DFT results

SiI4 adsorbed on bare α-Al2O3(0001), coverage 0.73 per nm², reacted: split into SiI3 (on Al and O) and I (on Al), 1 I-Si bond opened by HSE06-D3//r²SCAN+rVV10 (remark: not checked against measurements; other products may be lower) => reactive adsorption energy from the gas (negative if exothermic) -3.29 eV
α-cristobalite SiO₂(101) (4.9 single silanols per nm²) with adsorbed C₂F₄, coverage 0.61 per nm², reacted: C2HOF4 (with OH from the surface, on Si) by RPBE-D3//r²SCAN+rVV10 (remark: the same calculation in r2SCAN+rVV10 missed its lab check; other products may be lower) => reactive adsorption energy from the gas (negative if exothermic) -0.33 eV
HF on aminated monoclinic HfO₂(001) bearing 3.8 nm⁻² bridging NH₂ and 3.8 nm⁻² bridging OH, coverage 0.95 per nm², reacted: split into F (on Hf) and H (on N), 1 F-H bond opened by HSE06-D3//r²SCAN+rVV10 (remark: not checked against measurements; the surface is metastable, as it has a lower form; other products may be lower) => reactive adsorption energy from the gas (negative if exothermic) -1.97 eV
adsorbed HCl on bare Ru(10-10), coverage 1.09 per nm², reacted: split into Cl (on Ru) and H (on Ru), 1 Cl-H bond opened by rev-vdW-DF2 (remark: the same calculation in r2SCAN+rVV10 missed its lab check) => reactive adsorption energy from the gas (negative if exothermic) -2.33 eV
Si(100)-(2×1) with one Cl on each dimer atom and adsorbed SF₄, coverage 0.85 per nm², reacted: split into SF2 (unbound) and 2 × F (on Si), 2 S-F bonds opened by ωB97M-V//r²SCAN+rVV10 (remark: not checked against measurements; other products may be lower) => reactive adsorption energy from the gas (negative if exothermic) -3.03 eV
AlMe2Cl adsorbed on bare Ge(100), with buckled dimers (p(2×2)), coverage 0.78 per nm², reacted: split into AlCH3Cl (on Ge) and CH3 (on Ge), 1 Al-C bond opened by RPBE-D3//r²SCAN+rVV10 (remark: the same calculation in r2SCAN+rVV10 missed its lab check; counts from the monomer, though the vapour can be largely dimers; other products may be lower) => reactive adsorption energy from the gas (negative if exothermic) -1.45 eV
SiH3(NMe2) adsorbed on fluorinated wurtzite ZnO(10-10), with 11.9 F per nm², coverage 0.75 per nm², reacted: split into SiC2H8N (on O) and H (on Zn), 1 Si-H bond opened by HSE06-D3//r²SCAN+rVV10 (remark: not checked against measurements; the surface is metastable, as it has a lower form; other products may be lower) => reactive adsorption energy from the gas (negative if exothermic) -1.38 eV
Cr(CO)₆ adsorbate on a clean RuAl(110) substrate, coverage 1.00 per nm², reacted: split into CrC5O5 (on Al and Ru) and CO (on Al and Ru), 2 Cr-C bonds opened and 1 Cr-O bond formed by r²SCAN+rVV10 (remark: this method missed its lab check; other products may be lower) => reactive adsorption energy from the gas (negative if exothermic) -4.45 eV